Relaxed structures from a DFT study of interstitial C near the interface of amorphous HfO2 on amorphous InGaZn4O7

They can include metastable forms and reference structures, such as a clean host or a free molecule. Learned potentials proposed many of the starting structures, and made any amorphous part.

A periodic cell (CGa22Hf80In22O314Zn88, charge +4), relaxed in HSE06:
527
Lattice="11 11 0 -11 11 0 0 0 26.5684" pbc="T T T"
O 4.333 8.569 0.206
O -0.024 7.085 0.549
O 3.015 17.46 0.563
O -0.089 18.032 0.568
O 2.9 6.456 0.695
In 1.445 13.565 0.834
In 1.297 2.521 0.92
O -4.181 8.951 0.87
O -1.256 9.469 0.883
O 6.691 8.876 1.005
Zn 0.154 10.807 1.044
O -1.305 20.347 1.047
Zn -3.604 7.088 1.116
O -9.06 10.091 1.075
Zn -3.734 18.05 1.192
Zn -8.048 8.406 1.26
O -4.865 16.488 1.329
O -4.779 5.556 1.353
O 1.846 9.952 1.443
O -5.805 10.954 1.438
Zn 5.948 12.732 1.376
Zn -5.042 12.77 1.378
O 1.219 4.477 1.486
Zn 2.794 8.329 1.529
O 5.113 10.964 1.529
O 1.344 15.532 1.45
In -2.968 10.486 1.581
In 7.944 10.38 1.662
Zn 4.435 16.982 1.887
Zn 0.201 21.344 1.906
O -0.163 1.41 2.037
Zn 4.403 5.994 2.011
O -0.139 12.608 1.991
Zn -7.606 11.154 2.097
Zn -0.798 7.897 2.2
Zn 3.267 11.079 2.15
Zn -0.891 18.69 2.236
O 7.796 12.323 2.346
O -3.173 12.415 2.281
O 5.338 14.231 2.405
Zn -5.415 9.182 2.456
O -8.45 12.85 2.481
O 2.602 12.887 2.451
Zn 5.404 9.153 2.556
O -5.637 14.154 2.562
O -2.108 4.03 2.724
Zn -4.093 4.305 2.704
O -6.751 7.853 2.708
O -2.136 15.116 2.7
Zn -4.131 15.301 2.731
Ga -1.726 2.268 2.806
O -2.54 7.219 2.784
Ga -1.701 13.358 2.766
O 4.166 7.756 2.914
O -2.645 18.219 2.896
Zn 1.472 5.167 3.234
Zn 1.488 16.203 3.219
O 3.453 5.373 3.636
O -3.932 9.944 3.554
O 6.962 9.906 3.62
O 3.488 16.475 3.583
O 0.112 6.494 3.664
Zn 0.984 12.873 3.72
In -7.278 14.181 3.741
In 3.747 14.232 3.678
O 0.097 17.534 3.658
O -0.305 20.385 3.669
Zn 0.972 1.843 3.796
O -0.737 9.159 3.926
O -7.009 10.567 3.928
O 3.959 10.556 3.992
In -1.961 5.664 4.121
In -2.016 16.643 4.191
O 1.718 3.527 4.448
Zn -2.773 8.647 4.424
Zn -5.211 11.222 4.385
Zn 5.734 11.254 4.394
O 1.743 14.568 4.407
Ga 3.764 18.155 4.423
O -1.014 1.841 4.525
Zn 7.854 8.534 4.524
O -1.026 12.874 4.489
O -3.93 4.858 4.6
O 2.169 8.334 4.605
O -3.967 15.839 4.638
O 2.291 19.344 4.595
Ga 3.585 6.997 4.668
Zn -0.843 10.933 4.732
Ga 0.491 18.998 4.718
Ga 0.386 7.932 4.794
Zn 10.149 10.903 4.784
O -6.013 13.05 5.048
O 5.017 13.105 4.991
O -9.669 11.315 5.139
O 1.278 11.307 5.086
Ga 2.721 10.013 5.171
Ga -8.205 10.057 5.176
Zn -4.656 14.324 5.535
Zn 6.38 14.364 5.53
O -5.885 7.431 5.603
O -2.71 7.162 5.663
O 5.071 7.397 5.685
O -2.787 18.14 5.713
Zn 1.051 4.677 5.934
O -0.949 4.942 5.857
Zn 1.014 15.645 5.934
O -0.989 15.936 5.88
Zn -1.422 3.051 6.122
Zn -4.469 6.138 6.073
O -2.081 10.407 6.118
O 8.866 10.355 6.077
Zn -1.439 14.025 6.118
Zn -4.533 17.085 6.151
O 2.412 6.082 6.262
O -4.961 10.857 6.356
O 5.993 10.861 6.372
O 2.248 17.021 6.434
O 0.009 18.975 6.471
O 0.086 7.901 6.596
Ga 1.2 1.35 6.695
Zn -5.603 8.987 6.742
Ga 1.191 12.325 6.656
Zn 4.669 12.337 6.749
O -3.23 13.406 6.745
O 7.778 13.399 6.719
Zn 5.328 8.985 6.777
Zn -6.325 12.28 6.794
O 0.469 2.994 6.95
O 3.29 9.493 6.884
O -7.598 9.592 6.866
Ga -3.297 11.498 6.943
Ga 7.68 11.49 6.925
O 0.45 13.96 6.925
O -5.656 15.488 6.924
O 5.358 15.527 6.893
In -1.532 6.544 7.328
In -1.549 17.564 7.334
Zn -0.808 9.546 7.374
O 2.863 12.121 7.396
Zn -0.813 20.57 7.36
Zn 3.691 5.269 7.534
O -8.143 12.154 7.454
Zn 3.681 16.262 7.493
Zn 1.993 7.651 7.573
Zn 1.889 18.53 7.634
O 0.073 0.314 7.719
O 0.136 11.266 7.723
O -3.355 5.503 7.98
O -3.378 16.513 8.012
O -4.637 8.322 8.337
O 6.331 8.336 8.368
In 6.57 14.665 8.44
Ga -8.306 10.429 8.464
Ga 2.666 10.454 8.475
O -5.749 13.009 8.522
O 5.251 13.021 8.491
In -4.421 14.648 8.456
O 7.716 11.243 8.732
Zn 0.655 14.887 8.72
O -0.3 16.59 8.727
O -1.605 19.375 8.726
Zn 0.641 3.869 8.759
O -0.335 5.541 8.751
O -1.604 8.371 8.752
O -3.295 11.247 8.751
O 1.448 20.063 8.774
O 2.609 4.136 8.918
O 3.484 6.879 8.874
O 1.475 9.077 8.857
O 2.616 15.121 8.926
O 3.5 17.878 8.886
Zn -7.68 13.336 9.227
Zn 3.329 13.336 9.216
Zn -6.343 8.331 9.429
Ga 0.268 0.897 9.468
Zn 4.622 8.347 9.484
Ga 0.252 11.915 9.451
In -4.228 6.446 9.598
O -6.778 10.224 9.59
O 4.2 10.249 9.594
Zn -5.226 11.505 9.596
Zn 5.754 11.522 9.594
In -4.276 17.444 9.632
In -3.276 9.334 9.797
In 7.694 9.327 9.787
O -8.938 11.707 9.839
O 2.055 11.771 9.829
O -0.298 13.59 9.813
O -0.233 2.566 9.9
O -5.66 15.885 10.045
O 5.378 15.892 10.028
In -0.066 8.927 10.288
In -0.079 19.914 10.256
O 10.141 10.84 10.398
O -0.88 10.863 10.382
Zn -2.739 12.355 10.438
Zn 8.269 12.351 10.415
O -3.636 14.119 10.423
O 7.384 14.115 10.399
In 3.293 5.487 10.471
Ga -0.717 5.902 10.485
In 3.33 16.482 10.456
Ga -0.723 16.91 10.462
O -4.902 7.98 10.832
O -2.564 6.105 10.895
O 6.048 7.976 10.869
O -2.571 17.109 10.875
O 4.082 13.092 11.047
O 0.531 7.113 11.06
O -4.079 10.973 11.098
O 6.925 10.974 11.075
O -6.96 13.087 11.068
O 0.521 18.128 11.057
Zn -5.44 14.331 11.371
Zn 5.589 14.338 11.361
O -2.063 8.856 11.491
In -7.612 10.979 11.516
In 3.328 10.997 11.528
O -2.082 19.844 11.471
Zn -2.564 4.255 11.642
Zn -2.579 15.27 11.654
O -0.577 15.566 11.726
O -0.566 4.541 11.751
Zn -0.221 13.641 11.768
Zn -0.197 2.606 11.861
O -9.343 9.801 11.926
O 1.598 9.824 11.935
O 2.295 4.563 12.104
O 3.698 6.897 12.084
Zn 2.053 7.971 12.14
O 2.295 15.628 12.086
O 3.735 17.894 12.083
Zn 2.079 18.937 12.117
Zn -1.589 10.621 12.227
Zn 9.373 10.598 12.223
O -1.905 12.614 12.288
O 9.092 12.596 12.277
Zn 2.763 13.703 12.404
Zn -2.723 7.385 12.547
Ga -5.811 7.959 12.499
Zn -8.245 13.636 12.497
Zn -2.716 18.366 12.534
Ga 5.151 7.953 12.577
O -6.281 9.724 12.572
O 4.708 9.749 12.57
Zn -4.642 10.787 12.946
Zn 6.37 10.779 12.92
O 1.036 12.859 12.979
Zn 0.582 5.463 13.076
O 5.15 15.024 13.149
Zn 0.552 16.496 13.08
O 0.998 1.794 13.183
O -5.85 15.006 13.168
O 6.526 7.024 13.429
O -4.507 7.058 13.451
O -7.24 11.939 13.471
O 3.717 11.966 13.458
O -2.815 4.109 13.574
Zn 3.518 5.134 13.579
Zn -9.95 10.797 13.568
O -2.819 15.116 13.585
Zn 3.503 16.166 13.598
Zn 1.029 10.894 13.681
O 6.538 12.615 13.749
O 1.366 7.161 13.753
O -4.446 12.614 13.786
Ga -2.725 13.282 13.846
Ga 8.259 13.274 13.827
O 1.385 18.218 13.762
O -1.475 6.687 13.887
O -0.815 10.005 13.877
O -1.454 17.673 13.878
O -0.792 21.004 13.863
Zn -4.518 5.092 13.991
Zn -4.522 16.072 14.032
Zn -0.277 8.153 14.304
O -3.862 9.607 14.309
O 7.176 9.603 14.286
Zn -0.288 19.148 14.332
O 2.975 14.249 14.421
O 2.985 3.192 14.473
Zn 4.076 10.293 14.597
O -0.053 15.306 14.647
O -0.028 4.329 14.702
O 4.52 8.252 14.714
Zn -6.963 10.325 14.672
Hf 4.818 13.25 14.653
Hf -6.155 13.257 14.702
O -6.555 8.343 14.825
O 2.174 9.778 14.891
Hf 1.147 13.722 14.971
Hf 1.152 2.784 15.11
O -8.936 9.983 15.054
O 9.279 12.52 15.148
O -1.72 12.537 15.187
Hf -1.726 5.303 15.354
O 3.144 5.83 15.36
Hf 2.557 7.768 15.372
Hf -2.282 10.355 15.373
Hf 8.753 10.352 15.374
Hf -1.711 16.282 15.356
O 3.099 16.859 15.407
Hf 2.527 18.802 15.427
Hf -4.523 7.883 15.538
Hf 6.514 7.87 15.493
O -3.74 5.923 15.62
O 0.951 11.906 15.624
O -3.717 16.937 15.643
O 4.806 11.705 16.006
O -5.789 14.831 15.995
O 5.144 14.818 15.978
O 0.628 7.96 16.135
O -2.559 8.369 16.121
O -6.24 11.744 16.073
O -2.523 19.377 16.114
O -2.77 3.796 16.25
O 0.602 18.926 16.153
O 0.777 1.297 16.329
O -2.782 14.794 16.259
O -0.768 10.016 16.607
O -3.481 11.477 16.573
O 7.585 11.455 16.606
O -0.73 21.039 16.617
O 1.833 14.345 16.801
O 1.945 3.513 16.884
Hf 1.292 10.296 16.853
O 5.315 6.511 17.015
O -5.632 6.565 17.026
O 5.874 9.073 17.005
Hf -9.709 10.368 17.031
Hf 3.397 15.66 17.025
Hf 3.513 4.781 17.055
O -5.139 9.102 17.066
O -1.201 6.044 17.163
O -8.162 8.779 17.244
O 2.89 8.763 17.171
Hf -2.265 13.077 17.212
Hf 8.817 13.085 17.181
O -1.201 17.046 17.161
Hf -4.407 4.721 17.347
Hf -0.928 8.065 17.431
Hf -4.37 15.719 17.39
Hf -0.931 19.064 17.446
Hf 5.859 11.04 17.642
Hf -5.167 11.066 17.7
O -0.738 3.506 18.113
O 1.951 11.694 18.081
O -0.76 14.511 18.082
Hf -6.559 7.927 18.198
Hf 4.449 7.923 18.17
O -0.859 12.024 18.284
O 7.284 13.807 18.288
O -3.734 13.867 18.347
O 2.965 17.183 18.293
O -0.897 1.034 18.415
Hf 0.989 2.277 18.403
O 2.992 6.236 18.357
O -8.951 11.598 18.404
O 4.864 15.219 18.427
Hf 0.896 13.291 18.485
O -6.099 15.228 18.486
O 0.321 9.382 18.62
O 0.286 20.403 18.686
O -3.341 5.798 18.771
O -3.324 16.851 18.786
O -2.245 8.655 18.925
O -6.337 9.884 18.997
O 4.72 9.861 18.952
O -3.525 11.256 19.03
O -2.247 19.674 18.955
O 7.459 11.196 19.071
Hf -1.456 5.099 19.184
O -5.898 12.487 19.247
O 5.095 12.453 19.176
O 2.288 14.752 19.207
Hf -1.446 16.098 19.192
O 2.28 3.739 19.357
O 0.323 6.83 19.386
O 0.327 17.847 19.354
Hf -1.647 10.601 19.559
Hf 9.347 10.608 19.621
O -5.398 7.429 19.848
O 5.635 7.433 19.831
Hf 4.126 14.174 19.986
Hf 1.873 16.642 20.038
Hf 1.869 5.639 20.108
Hf -6.821 14.216 20.073
Hf 7.181 12.933 20.201
Hf -3.356 7.646 20.254
Hf 1.055 8.729 20.338
Hf -3.808 12.974 20.305
Hf -3.34 18.651 20.276
O -2.369 14.655 20.429
Hf 1.035 19.679 20.377
O 0.615 1.986 20.522
O -2.428 3.619 20.472
Hf 4.344 10.944 20.537
O 0.614 12.971 20.501
O 2.388 10.283 20.563
Hf -6.656 10.967 20.599
O 2.778 18.52 20.572
O 2.757 7.589 20.651
O -0.051 15.658 20.735
O -0.096 4.651 20.76
O -2.019 12.123 20.824
O -2.014 6.384 20.915
O -8.587 10.12 20.94
O -1.987 17.404 20.911
O -0.128 10.303 21.041
O 8.913 12.132 20.96
O 5.902 14.426 20.955
O 3.662 5.082 21.116
O 3.323 12.638 21.149
O -5.105 14.393 21.131
O -0.119 21.343 21.101
O -7.717 12.621 21.174
O 3.536 15.876 21.159
O -2.645 9.502 21.299
O 8.376 9.503 21.36
O -4.837 11.507 21.431
O 6.125 11.535 21.437
Hf -0.948 2.733 21.522
Hf 4.692 7.418 21.63
Hf -0.99 13.715 21.567
Hf -6.345 7.464 21.685
Hf -9.463 11.694 21.827
Hf 1.568 11.688 21.802
O 4.694 9.44 21.912
O -6.201 9.46 21.915
O -0.007 18.928 22.03
O -4.252 7.901 22.131
O -0.047 7.94 22.058
O 6.722 7.952 22.182
O 1.444 5.908 22.306
O 1.438 16.924 22.326
Hf -0.737 5.885 22.403
Hf -0.757 16.857 22.413
Hf -4.301 9.997 22.649
O 5.613 5.84 22.69
O -5.484 5.937 22.74
O -3.106 13.489 22.686
Hf 6.431 15.123 22.708
Hf 9.772 9.911 22.845
Hf 6.566 10.083 22.753
Hf -1.063 9.826 22.855
O -0.154 12.12 22.94
Hf -4.326 15.075 22.934
O -0.124 1.337 23.002
O 1.581 9.694 23.008
O 1.722 14.179 22.951
O 2.145 3.389 23.055
Hf 3.382 4.92 23.133
O 7.607 13.612 23.111
Hf 2.936 15.601 23.082
O -0.608 3.921 23.227
O -0.713 14.94 23.205
O -2.804 5.404 23.366
O 3.553 7.163 23.361
O -7.485 7.623 23.411
Hf 1.536 7.677 23.424
O -2.752 16.555 23.356
Hf 1.469 18.675 23.541
O 0.966 20.709 23.532
O -2.658 10.849 23.576
O 8.203 10.982 23.576
O 4.66 14.431 23.556
O -6.206 14.499 23.686
O -2.098 8.197 23.774
O -8.642 11.878 23.792
O 2.37 11.939 23.768
O -2.083 19.332 23.884
Hf -3.836 7.049 24.091
Hf 7.082 7.083 24.11
O 5.692 11.491 24.22
O -5.2 11.597 24.23
Hf 0.893 2.654 24.292
O 0.013 6.652 24.5
O 6.027 8.846 24.526
O -4.825 8.871 24.453
Hf 0.568 13.391 24.489
O -0.077 17.729 24.533
Hf -3.193 12.489 24.64
O 2.49 16.719 24.749
O -0.199 9.642 24.772
Hf 4.047 12.832 24.791
Hf -6.849 12.861 24.788
Zn -1.761 4.255 24.86
O 2.576 5.527 24.946
Hf 7.399 12.565 24.872
Zn -1.769 15.093 24.936
Hf 1.844 10.388 25.007
O -3.697 14.616 24.962
O -1.4 13.072 25.119
O 2.182 8.361 25.238
O 10.102 10.244 25.232
O -5.321 6.051 25.288
O 5.609 6.127 25.27
Hf -9.009 10.362 25.294
Hf -7.001 7.1 25.373
O 1.984 19.353 25.434
Hf 3.886 7.13 25.535
C 10.282 11.462 25.539
O 9.468 12.388 25.512
O 2.523 13.881 25.619
O -3.214 3.448 25.69
O 0.09 3.935 25.736
Hf -1.117 8.067 25.662
O -7.203 10.994 25.695
O 0.11 15.062 25.73
O 0.515 0.799 25.848
O 2.413 2.562 25.761
O 3.659 11.005 25.756
Hf -1.23 19.074 25.768
O -2.764 6.948 25.898
Hf -5.31 10.156 25.999
O 0.858 11.884 26.036
O -2.814 17.994 25.973
Hf 5.504 10.094 26.127
O 5.519 13.411 26.069
Zn -5.037 15.379 26.233
O -3.626 11.365 26.303
O -5.796 13.564 26.301
Zn 6.233 15.396 26.314
Hf 1.115 5.616 26.399
O 7.23 11.189 26.393
Hf 1.151 16.671 26.366
O -6.575 8.614 26.525
